HSE06 hybrid DFT run on monoclinic HfO₂, Ca atom occupying a Hf lattice site complexed with a Si atom occupying a Hf lattice site (Ca_Hf–Si_Hf) (remark: the host may rearrange around Ca_Hf–Si_Hf(+1); a lower state of Ca_Hf–Si_Hf(+1) may be missing; the host may rearrange around Ca_Hf(0)) finished: association energy for Fermi level at the host's own trapped hole's level (positive if bound) = 1.27 eV